Calculations on the band of the Si-H stretch of SiH bonded to three Si (2 modes per cell) at the reacting site after the step Cl* + H* → HCl(g) (at two bonded surface atoms (Si-Cl and Si-H)) on otherwise H-terminated Si(110) (computational cell 1.3 nm² in area) with DFT-PBEsol (remark: not checked against measurements; the product may have lower forms) yield an absolute IR intensity A per cell (E-field perpendicular to the surface) of 16 km/mol.